Calculated properties

According to PBEsol on HSE06 geometries, the vacancy-H pair (V$_{\mathrm{Al}}$–H$_{\mathrm{i}}$) in 2H-aluminum nitride (charge +1, spin 3/2, about Cs symmetry, nucleus: Al with 4 N at 1.87 to 1.89 Å, 1.89 Å from the atom with the most spin, mean of 2 alike) (remark: a state with opposed spins is lower; the ground state is unsure) has a ²⁷Al nuclear quadrupole coupling constant (NQCC) of 3.99 MHz and an integrated spin magnetization in the atom's Voronoi volume of 0.002 electrons.

According to PBEsol on HSE06 geometries, the O-O pair (O$_{\mathrm{i}}$–O$_{\mathrm{i}}$) in α-aluminum oxide in R$\bar{3}$c (charge +1, spin 1/2, about C1 symmetry, nucleus: Al with 5 O at 1.77 to 2.11 Å, 2.48 Å from the atom with the most spin) (remark: the sign means little, as η is near 1) has a ²⁷Al nuclear quadrupole coupling constant (NQCC) of -7.21 MHz.